Ge-I, Zn substitutional (ZnGe), expt. lattice, Q = -2 / r²SCAN (remark: such values missed their lab check; one k-point can split like atoms by about 0.3 eV) / initial-state Ge 2p binding-energy shift from the perfect crystal (mean over 4 atoms 2.4 Å from the defect's centre) -1.02 eV / initial-state Ge 2p binding-energy shift from the perfect crystal (mean over 11 atoms 4.0 Å from the defect's centre) -0.48 eV